Calculated properties

Q: What does DD-r²SCAN give for W_Hf in ferroelectric orthorhombic hafnium oxide (net spin 1 μB at charge -3 and 0 μB at charge -4) (remark: such values missed their lab check)?
A: The Franck–Condon relaxation energy in charge state -3 after a vertical transition from charge state -4 is 1.26 eV, the S (q = -3, from the q = -4 geometry) is 58, the effective phonon energy ħΩ in charge state -3, along the -3/-4 configuration coordinate is 18 meV, the Franck–Condon relaxation energy in charge state -4 after a vertical transition from charge state -3 is 0.99 eV, the S (q = -4, from the q = -3 geometry) is 48 and the effective phonon energy ħΩ in charge state -4, along the -3/-4 configuration coordinate is 16 meV.

Q: What does transition-state theory on ωB97M-V//r²SCAN+rVV10 give for the reaction O-Co(MeCp)* + H2O → O-Co(OH)* + MeCpH (co-reactant's ligand exchange; following O-H* + Co(MeCp)2 → O-Co(MeCp)* + MeCpH; the grafted Co is bonded to one O and one OH of the surface) on α-cristobalite SiO2(101) terminated by 4.9 non-geminal single silanol groups per nm² (1.63 nm² cell) (remark: r2SCAN+rVV10 missed its lab check on barriers; a higher saddle may lie on the way; a spin crossing wasn't calculated; the products lie above the transition state; the reference surface relaxed to a lower form)?
A: The log10 of the rate coefficient in s⁻¹ for crossing the barrier out of the adsorbed state at 300 °C is 4.6 and the log10 of the rate coefficient in s⁻¹ for crossing the barrier out of the adsorbed state at 400 °C is 5.8.

Task: estimate the harmonic transition-state theory on r²SCAN+rVV10//rev-vdW-DF2 result for the reaction IrCl* → Ir* + Cl* on Al/Ir-terminated IrAl(110) precovered with 6.8 Al(CH3) per nm² (1.02 nm² cell) (remark: the same calculation in rev-vdW-DF2 missed its lab check on clean surfaces' barriers; the layer rearranges into a higher form than its reference, and a lower one may exist; an adsorbed state may be short-lived; only an estimate, as no saddle converged).
Answer: lg(k_rev/s⁻¹) at 300 °C, site-normalised, unit coverages 11.0

Task: estimate the HSE result for the F_O-Zr_Al associate in sapphire (alumina) (charge +1, spin 1/2, about C1 symmetry, nucleus: Zr with 5 O at 1.99 to 2.16 Å and 1 F at 2.12 Å, part of the defect and with the most spin) (remark: not checked against measurements).
Answer: ⁹¹Zr quadrupole coupling constant C_Q -42.6 MHz and η_Q 0.27

Task: estimate the HSE result for Pt_C in cubic diamond (carbon) (net spin 2 μB at charge 0 and 3 μB at charge -1, in a metastable form at charge 0).
Answer: (0/1-) CTL above the VBM 3.69 eV and (0/1-) CTL below the CBM 1.60 eV

Q: What does r²SCAN give for O on N's site next to Si on Al's site in wurtzite AlN in P63mc (charge 0, Cs symmetry, local vibrational mode: the 2nd highest of 2, mostly of atoms other than the defect's O and Si, in a phonon gap)?
A: The fraction of the mode's kinetic energy on one N atom 1.83 Å from the defect Si atom is 0.32, the modal KE fraction (nearby N, higher value of 2) is 0.09, the proportion of the vibrational mode's kinetic energy localised on the silicon of the defect is 0.08, the normalised kinetic energy distribution (KED) weight of the N atom contributing less to the mode out of 2 nearby is 0.07, the fraction of the mode's kinetic energy on one N atom 1.87 Å from the defect Si atom is 0.06 and the fraction of the mode's kinetic energy on one N atom 1.86 Å from the defect Si atom is 0.04.

Q: What does r²SCAN+rVV10//rev-vdW-DF2 give for CH3CH2I on ruthenium(0001) with a chd precoverage of 1.9 per nm² (1.59 nm² cell, chd: 1,3-cyclohexadiene) (remark: the same calculation in rev-vdW-DF2 missed its lab check on clean surfaces)?
A: The binding energy to the surface (negative if bound) is -1.27 eV.